DFT results

formula & case & method & remark & isotropic Si-29 hyperfine coupling of the atom with the most spin (charge state +1) [MHz] \\
\hline
vacancy on an O site near the interface of SiO2 with polar-face 4H-SiC (structure model 3) & 3.2 Å into the amorphous SiO2 from interface 1, the Si face (0001) of 4H-SiC against SiO2, site bonded to 2 Si & HSE06 & one site in one model; this method missed its lab check & -1037.0 \\